Simulation summary

1. In₆NPAs₄ in No. 5, Cd_In center (site 3 of 3), 1 in 24: r²SCAN lattice constant a 5.904 Å, lattice constant b 17.52 Å, lattice constant c 5.887 Å, mean distance from the doped site to its nearest neighbour 2.276 Å, change in volume per atom -0.125 %
2. InSb in P3m1, Te substituting for In, 1 in 18: r²SCAN lattice constant a 4.651 Å, lattice constant c 7.634 Å, mean distance from the doped site to its 4 nearest neighbours 3.054 Å, change in volume per atom 1.549 %
3. Mg2GeO4 in I41/amd: HSE lattice constant a 5.828 Å, lattice constant c 8.241 Å
4. Ga₃Al₂P₂As₃ in No. 5, Ge_Ga center (next to 2 As and 2 P), 8.33% Ge: r²SCAN lattice constant a 12.54 Å, lattice constant b 5.595 Å, lattice constant c 8.840 Å, mean distance from the doped site to its 4 nearest neighbours 2.471 Å, change in volume per atom 0.547 %
5. Ti2VMoC4 in R3m, Hf substituting for Ti (site 1 of 2), 1 in 8: r²SCAN lattice constant a 3.049 Å, lattice constant c 29.87 Å, mean distance from the doped site to its 6 nearest neighbours 2.223 Å, change in volume per atom 1.663 %
6. epsilon-indium monoselenide in No. 187, Mg_Se center (site 1 of 2), 1 in 16: r2SCAN+rVV10 lattice constant a 4.023 Å, lattice constant c 16.50 Å, mean distance from the doped site to its 3 nearest neighbours 2.893 Å, change in volume per atom -1.783 %
7. Co₇Pd₃ in No. 187: r²SCAN lattice constant a 2.600 Å, lattice constant c 20.78 Å
8. Be3ZnO4 in I-42m, Al substituting for Zn, 1 in 4: r²SCAN lattice constant a 4.033 Å, lattice constant c 7.895 Å, mean distance from the doped site to its 4 nearest neighbours 1.791 Å, change in volume per atom 1.299 %
9. Ge₂N₂O in No. 36, Se_N center, 1 in 16: r²SCAN lattice constant a 9.518 Å, lattice constant b 5.776 Å, lattice constant c 5.172 Å, mean distance from the doped site to its 3 nearest neighbours 2.423 Å, change in volume per atom 2.934 %
10. YSc₂In₃N₆ in No. 8: r²SCAN lattice constant a 17.07 Å, lattice constant b 3.299 Å, lattice constant c 5.686 Å, β of the conventional cell 108.9 °
11. NaLa₂TaO₆ in No. 146, S_O center (site 1 of 2), 1 in 24: GGA-PBEsol lattice constant a 5.891 Å, lattice constant c 14.59 Å, mean distance from the doped site to its nearest neighbour 2.387 Å, change in volume per atom 3.463 %
12. MgHg₂Zn₂Se₅ in No. 119, Be_Mg center, 1 in 5: HSE lattice constant a 4.171 Å, lattice constant c 29.57 Å, mean distance from the doped site to its 4 nearest neighbours 2.266 Å, change in volume per atom -1.751 %
13. Sc₁₀Ge₃Te₃ in No. 189: r²SCAN lattice constant a 8.217 Å, lattice constant c 5.825 Å
14. RbSbTe₂ in No. 166, As_Te center, 1 in 14: r²SCAN lattice constant a 4.459 Å, lattice constant c 25.90 Å, mean distance from the doped site to its 3 nearest neighbours 2.785 Å, change in volume per atom -1.521 %
15. Sc₂Pd₂Ag in No. 127: r²SCAN lattice constant a 7.412 Å, lattice constant c 3.350 Å
16. C15 LuRh2 in Fd-3m, Pt substituting for Rh, 1 in 16: r²SCAN lattice constant a 7.424 Å, mean distance from the doped site to its 6 nearest neighbours 2.648 Å, change in volume per atom 0.391 %